Calculated properties

the reaction Mo((CH3)3CN)2(N(CH3)2)2(NH3)* → Mo((CH3)3CN)2(N(CH3)2)2(NH2)* + H* on Mo/N-terminated β-Mo2N(001) / harmonic transition-state theory on r2SCAN+rVV10//rev-vdW-DF2 (remark: the same calculation in rev-vdW-DF2 missed its lab check on barriers; a much lower path may exist) / common logarithm of the rate constant of the back reaction in s⁻¹ per site, at 300 °C and unit coverages -9.5
the reaction BHOC(CH3)(CHC(CH3)(O))* → BOC(CH3)(CHC(CH3)(O))* + H* on Mo(111) / optB88-vdW//rev-vdW-DF2 (remark: not checked against measurements) / reaction energy with each species adsorbed separately -0.08 eV
Si(100)-(2×1), with one Cl on each dimer atom, one impact of a neutral 75 eV Ar atom, incident along the normal, aimed at a point 0.1 Å from the middle of the widest gap between the top atoms, on a line that passes 1.90 Å from Si 1.2 Å below the top and 0.15 Å from Si 2.5 Å below the top, slab at 0 K, depths below the host's highest atom, negative above it / r2SCAN molecular dynamics (remark: one trajectory, not a mean) / ΔPE at 523.4 fs 13.12 eV
Sc on Al's site in a stack of amorphous Al2O3 between Mo(110) electrodes with 6.2 more O per nm², 2.4 Å from the electrode's outer plane at interface 1, at a site bonded to 5 O, 8.9×10¹³ per cm² / r2SCAN (remark: one site in one model) / number of electrons the electrode gains from the defect, from Bader analysis 0.02 / d(Sc–O), shortest bond of the Sc atom 2.000 Å / Bader effective charge of the Sc atom (negative = electrons gained) 2.02 e